Simulation summary

Task: estimate the MACE-MPA-0+D3(BJ) (machine-learned potential) result for the point defect V<sub>O</sub> (q = 0) (next to 1 Mg and 3 Zn) in MgZnO<sub>2</sub> [P-42<sub>1</sub>m] (relative to the pure elements, supercell of 32 atoms).
Answer: ΔE<sub>f</sub> 4.79 eV

Task: estimate the PET-OMat-S (machine-learned potential) result for the point defect Ga<sub>P</sub> (q = 0) (site 1 of 4) in Ga<sub>5</sub>Al<sub>2</sub>P<sub>4</sub>Sb<sub>3</sub> [Cm] (relative to the pure elements, supercell of 42 atoms).
Answer: ΔE<sub>f</sub> 1.89 eV

Task: estimate the TM result for the point defect Zn<sub>Si</sub> (q = 0) in BaZn<sub>2</sub>GeSi [I4mm] (relative to the pure elements, supercell of 25 atoms) (remark: doubtful: it includes the strain energy of another functional's geometry).
Answer: ΔE<sub>f</sub> 0.41 eV

Q: What does PET-MAD-S 1.6 (machine-learned potential) give for the point defect Ga<sub>Zn</sub> (q = 0) in Ca<sub>2</sub>ZnGa<sub>6</sub> [C2/m] (relative to the pure elements, supercell of 36 atoms)?
A: The ΔE<sub>f</sub> is 0.06 eV.

Q: What does SCAN+rVV10 give for the point defect V<sub>Cd</sub> (q = 0) (4-fold site) in Cd<sub>2</sub>OS [Cmc2<sub>1</sub>] (relative to the pure elements, supercell of 32 atoms) (remark: doubtful: it includes the strain energy of another functional's geometry)?
A: The ΔE<sub>f</sub> is 4.39 eV.

Task: estimate the GGA-PBEsol result for the point defect In<sub>Ir</sub> (q = 0) in Ir<sub>2</sub>Ni<sub>4</sub>In<sub>2</sub>C [P4/mmm] (relative to the pure elements, supercell of 36 atoms).
Answer: ΔE<sub>f</sub> 1.41 eV

Q: What does SOGGA give for a neutral Fe-on-Sc antisite in ScTaFe4 [F-43m] (24-atom cell, from the pure elements) (remark: doubtful: it includes the strain energy of another functional's geometry)?
A: The ΔE<sub>f</sub> is 1.49 eV.

Q: What does GGA-PBEsol give for the point defect Ga<sub>Sc</sub> (q = 0) (site 2 of 2) in Sc<sub>3</sub>Ga<sub>3</sub>Al<sub>2</sub>N<sub>8</sub> [P-4] (relative to the pure elements, supercell of 32 atoms)?
A: The ΔE<sub>f</sub> is 2.11 eV.

Q: What does LDA give for a neutral Cu interstitial in Al7As5Sb2 [Cm] (28-atom cell, from the pure elements) (remark: doubtful: it includes the strain energy of another functional's geometry)?
A: The ΔE<sub>f</sub> is 1.36 eV.

Q: What does r2SCAN+SOC give for the point defect V<sub>N</sub> (q = 0) (4-fold site) in SrHf<sub>2</sub>N<sub>3</sub> [Immm] (relative to the pure elements, supercell of 30 atoms) (remark: doubtful: it includes the strain energy of another functional's geometry)?
A: The ΔE<sub>f</sub> is 4.24 eV.

Task: estimate the HSE06+D3(BJ) result for the point defect H<sub>i</sub> (q = 0) in Ti<sub>2</sub>WMoS<sub>8</sub> [Imm2] (relative to the pure elements, supercell of 24 atoms) (remark: doubtful: it includes the strain energy of another functional's geometry).
Answer: ΔE<sub>f</sub> 0.02 eV

Q: What does OFR2 give for a neutral Cu-on-Cr antisite in CuZnCr4S8 [I-4m2] (28-atom cell, from the pure elements) (remark: doubtful: it includes the strain energy of another functional's geometry)?
A: The ΔE<sub>f</sub> is 2.42 eV.

Q: What does HSE give for a neutral O vacancy in K2TiRuO6 [Fm-3m] (40-atom cell, from the pure elements) (remark: doubtful: it includes the strain energy of another functional's geometry)?
A: The ΔE<sub>f</sub> is 1.09 eV.

Q: What does MACE-MPA-0 (machine-learned potential) give for the point defect Mg<sub>Ag</sub> (q = 0) (site 5 of 5) in Ba<sub>2</sub>MgAg<sub>7</sub> [P-4m2] (relative to the pure elements, supercell of 30 atoms)?
A: The ΔE<sub>f</sub> is 0.24 eV.

Q: What does r²SCAN give for the point defect V<sub>Ag</sub> (q = 0) in NaAg<sub>3</sub>S<sub>2</sub> [Fd-3m] (relative to the pure elements, supercell of 24 atoms)?
A: The ΔE<sub>f</sub> is 0.84 eV.

Task: estimate the r²SCAN result for the point defect V<sub>Ga</sub> (q = 0) in CaGaI<sub>3</sub> [C2/m] (relative to the pure elements, supercell of 30 atoms).
Answer: ΔE<sub>f</sub> 0.83 eV

Task: estimate the r2SCAN+SOC result for the point defect V<sub>Hf</sub> (q = 0) (13-fold site) in Hf<sub>6</sub>PtIn<sub>2</sub> [P-62m] (relative to the pure elements, supercell of 27 atoms).
Answer: ΔE<sub>f</sub> 2.39 eV

Task: estimate the SOGGA result for a neutral P-on-B antisite in Ca3BPO3 [P63/mmc] (48-atom cell, from the pure elements) (remark: doubtful: it includes the strain energy of another functional's geometry).
Answer: ΔE<sub>f</sub> 1.59 eV

Q: What does GGA-PBEsol give for the point defect V<sub>Mg</sub> (q = 0) in MgFeAlO<sub>4</sub> [Imma] (relative to the pure elements, supercell of 28 atoms)?
A: The ΔE<sub>f</sub> is 7.11 eV.

Q: What does LDA give for a neutral P vacancy (site 5 of 5) in InGa7P5As3 [Cm] (32-atom cell, from the pure elements) (remark: doubtful: it includes the strain energy of another functional's geometry)?
A: The ΔE<sub>f</sub> is 3.26 eV.

Q: What does PET-OMat-S (machine-learned potential) give for a neutral Ti-on-As antisite in Ti4As3 [I-43d] (28-atom cell, As-rich)?
A: The ΔE<sub>f</sub> is 4.66 eV.

Task: estimate the HSE result for the point defect Se<sub>Te</sub> (q = 0) (next to 1 Cd and 3 Hg) in Cd<sub>2</sub>Hg<sub>4</sub>Se<sub>3</sub>Te<sub>3</sub> [Cm] (relative to the pure elements, supercell of 36 atoms) (remark: doubtful: it includes the strain energy of another functional's geometry).
Answer: ΔE<sub>f</sub> -0.12 eV

Q: What does LDA give for the point defect Ga<sub>Sb</sub> (q = 0) in In<sub>2</sub>GaAsSb<sub>2</sub> [I-4m2] (relative to the pure elements, supercell of 30 atoms) (remark: doubtful: it includes the strain energy of another functional's geometry)?
A: The ΔE<sub>f</sub> is 1.33 eV.

Task: estimate the r²SCAN result for the point defect Rb<sub>Ag</sub> (q = 0) in FrRb<sub>2</sub>Ag<sub>3</sub>Sb<sub>2</sub> [R-3m] (relative to the pure elements, supercell of 32 atoms).
Answer: ΔE<sub>f</sub> 0.87 eV